r2SCAN+rVV10 predicts that triclinic C2H12F6N2O6P2U2 [P-1] has an avg. Bader charge (N) of -1.13 e, an avg. Bader charge (H) of 0.19 e, an avg. Bader charge (U) of 2.85 e, an avg. Bader charge (C) of 0.30 e, an avg. Bader charge (P) of 3.67 e and an avg. Bader charge (O) of -1.51 e.

DFT (r2SCAN) gives monoclinic Y2CoCu [P21/m] a modulus of rigidity (G) of 20.9 GPa, an elastic modulus (E) of 56.5 GPa, a Poisson's ratio of 0.35, a ρ_calc of 5.88 g/cm³, a K of 62.2 GPa and a universal elastic anisotropy index of 0.55.